amorphous Ga-Zn oxide (Ga:Zn = 2:1), Zn atom (neighbours O at 1.94, 1.95 and 1.98 Å; nearest metal Ga at 3.01 Å; 1.77 Å from the defect) at an O vacancy (charge +1; the missing O was bonded to 2 Ga and 1 Zn; nearest metals Ga at 1.6 Å, Zn at 1.8 Å, Ga at 3.1 Å, Zn at 3.3 Å and Ga at 3.5 Å) by HSE06 on r²SCAN geometries (remark: not checked against measurements; a learned potential made the glass; the isotropic part lacks core polarization; this form is never the stable one in HSE06) -> isotropic ⁶⁷Zn hyperfine coupling 183 MHz, principal ⁶⁷Zn hyperfine value (smallest in size) 175 MHz, principal ⁶⁷Zn hyperfine value (middle in size) 177 MHz, principal ⁶⁷Zn hyperfine value (largest in size) 195 MHz
amorphous InGaZnO4, Zn atom (neighbours O at 1.91, 1.93 and 2.01 Å; nearest metal Zn at 2.90 Å; 2.15 Å from the defect) at an O vacancy with one H 3.5 Å away (charge 0; as H on metal; the missing O was bonded to 1 In, 1 Ga and 2 Zn; the metals nearest to the vacant site are Zn at 1.6 Å, Ga at 2.1 Å, Zn at 2.2 Å, Zn at 2.2 Å and Zn at 3.6 Å) by HSE06 on r²SCAN geometries (remark: not checked against measurements; a learned potential made the glass; the isotropic part lacks core polarization; this form is never the stable one in HSE06) -> isotropic ⁶⁷Zn hyperfine coupling 17.2 MHz, principal ⁶⁷Zn hyperfine value (smallest in size) 14.3 MHz, principal ⁶⁷Zn hyperfine value (middle in size) 15.3 MHz, principal ⁶⁷Zn hyperfine value (largest in size) 22.0 MHz